DFT results

formula  symmetry  case  method  remark  result
a free-standing (100) film of 4 cation layers cut from body-centred tetragonal (P42/mnm) AlN  -  indexed on a 5.3 × 5.3 × 3.1 Å cell, bare  LDA on r2SCAN+rVV10 geometries  not checked against measurements  surface energy (mean of both faces) 1.77 J/m2; energy relative to the bulk wurtzite (P63mc) phase 532.5 meV per cation; energy of the crystal that it was cut from relative to the bulk wurtzite (P63mc) phase 81.2 meV per cation; magnitude of the difference between its faces' vacuum levels 0.00 eV
I41/amd TiO₂ (anatase) as a freestanding (101) slab 4 cation layers thick  -  2×1 surface unit cell, area 39 Å², NH₃ adsorbed on both sides, 2 on each  one-shot HSE06 on r2SCAN+rVV10 orbitals and geometries  not checked against measurements  surface energy (mean of both faces, relative to the crystal and free NH3 at 0 K) -0.04 J/m2; energy change from the bare film (per NH3 taken up, negative if favorable) -0.741 eV
a free-standing (100) film of 6 cation layers cut from rutile (P42/mnm) SnO2  -  2×1 cell, with 1 × (O replaced by 2 Cl) on each face per 30 Å² cell  one-shot HSE06 on r2SCAN+rVV10 orbitals and geometries  not checked against measurements  surface energy (mean of both faces, relative to the crystal and free HCl and H2O at 0 K) 0.76 J/m2; energy relative to the bulk rutile (P42/mnm) phase and free HCl and H2O at 0 K 241.6 meV per cation; energy change from the bare film (per O replaced by 2 Cl, taking up HCl and giving off H2O, negative if favorable) -1.099 eV; change in ionisation energy from the bare film (from the bulk band edge, mean of both faces) 0.36 eV
M-phase (P21/c) ZrO₂ (-101) film with 6 layers of metal ions and vacuum on both sides  -  no adsorbates  LDA on r2SCAN+rVV10 geometries  not checked against measurements  surface energy (mean of both faces) 1.46 J/m2; energy relative to the bulk monoclinic (P21/c) phase 537.4 meV per cation; magnitude of the difference between its faces' vacuum levels 0.00 eV
unsupported (010) nanosheet comprising 6 cationic layers of orthorhombic Pca21-Hf₀.₅Zr₀.₅O₂  -  polar axis c, Hf and Zr in alternate planes, with 1 × (3 O replaced by 2 N) on each face per 27 Å² cell  PBEsol on r2SCAN+rVV10 geometries  not checked against measurements  surface energy (mean of both faces, relative to the crystal and free NH3 and H2O at 0 K) 4.54 J/m2; energy relative to the bulk monoclinic (P21/c) phase and free NH3 and H2O at 0 K 1308.5 meV per cation; energy of the crystal that it was cut from relative to the bulk monoclinic (P21/c) phase 55.2 meV per cation; energy change from the bare film (per 3 O replaced by 2 N, taking up NH3 and giving off H2O, negative if favorable) 4.527 eV; magnitude of the difference between its faces' vacuum levels 1.26 eV
isolated slab with 4 metal-atom layers built from bulk non-polar Pbcn HfO₂ in the (111) orientation  -  4.9 x 5.7 x 5.2 Å reference cell for hkl, uncovered surfaces  LDA on r2SCAN+rVV10 geometries  not checked against measurements; it may have no barrier to the lower form; only metastable  surface energy (mean of both faces) 1.57 J/m2; energy relative to the bulk monoclinic (P21/c) phase 776.1 meV per cation; magnitude of the difference between its faces' vacuum levels 0.00 eV
IrSi  Pnma  (100)-oriented surface, outer planes as cut: Ir2/Si/Si/Ir2 at depths of 0.0/1.0/1.8/2.8 Å, axes: 5.6 × 3.3 × 6.3 Å  RPBE//rev-vdW-DF2  not checked against measurements  surface energy (at mid-range chemical potentials) 2.70 J/m2
NiAl  Pm-3m  (3 -1 1) face, unreconstructed, vicinal to Al-ended (100), lowest-energy edge termination in PBEsol at midway chemical potentials, whose least coordinated atom is Al with 7 neighbours, with 1 fewer Al atom per period than the crystal and its terraces would have  r2SCAN+rVV10 on rescaled PBEsol geometries  not checked against measurements  surface energy (chemical potentials midway between the pure elements' limits) 2.44 J/m2
a free-standing (10-10) film of 6 cation layers cut from wurtzite (P63mc) ZnO  -  2×1 cell, with 1 H2O taken up on each face per 34 Å² cell  PBEsol on r2SCAN+rVV10 geometries  the same calculation in r2SCAN+rVV10 missed its lab check  surface energy (mean of both faces, relative to the crystal and free H2O at 0 K) 0.42 J/m2; energy change from the bare film (per H2O taken up, negative if favorable) -1.220 eV
Al₃Ti  I4/mmm  (101)-oriented surface, outer planes as cut: Ti/Al/Al/Al at depths of 0.0/0.9/1.8/2.6 Å, axes: 3.8 × 3.8 × 8.6 Å  optB88-vdW//rev-vdW-DF2  not checked against measurements  surface energy (at mid-range chemical potentials) 2.70 J/m2
a free-standing (100) film of 6 cation layers cut from cubic (fluorite, Fm-3m) CeO2  -  with 1 NH3 taken up on each face per 29 Å² cell  one-shot HSE06 on r2SCAN+rVV10 orbitals and geometries  not checked against measurements  surface energy (mean of both faces, relative to the crystal and free NH3 at 0 K) 1.16 J/m2; energy relative to the bulk cubic (fluorite, Fm-3m) phase and free NH3 at 0 K 355.1 meV per cation; energy change from the bare film (per NH3 taken up, negative if favorable) -0.645 eV
Rh  Fm-3m  (3 -1 1) face, miscut from (100), without reconstruction  LDA on rescaled PBEsol geometries  not checked against measurements  surface energy 3.12 J/m2